Simulation summary

r²SCAN+rVV10 predicts that O3 on the clean W-terminated WC(0001) surface (coverage 1.14 per nm², reacted: split into 3 × O (on W), 2 O-O bonds opened) has a QTAIM net charge on the adsorbate's original atoms of -3.40 e and a change in work function on adsorption (ΔΦ) of 0.29 eV.